{"formula": "CaMg2Sb2", "sg": "No. 164", "xc": "an optimally tuned hybrid (PBE-based, with a spin-orbit correction)", "calculated smallest vertical gap minus fundamental gap at the optimally tuned hybrid level [eV]": 0.72}
{"formula": "In4AsP3", "sg": "No. 38", "xc": "an optimally tuned hybrid (PBE-based, with a spin-orbit correction)", "calculated smallest vertical gap minus fundamental gap at the optimally tuned hybrid level [eV]": 0.00}